Computed values

| compound | symmetry | functional | computed bandgap energy [eV] |
|---|---|---|---|
| Cd2ZnS2Te | P3m1 | PBEsol+D3 | 0.0 |